Computed values

crystal  symmetry  theory  result
Ca2 Hf1 O4  Pbca, orthorhombic  HSE06  computed VBM–CBM gap 6.1 eV
Al1 As1 S4  P-42c, tetragonal  r2SCAN  V/N 27 Å³/atom
Al6 La4 O16 Sr1  Pm, monoclinic  r2SCAN  V/N 12 Å³/atom
Cu1 Lu1 Se2  Pnma, orthorhombic  r2SCAN  E_form -1.4 eV/atom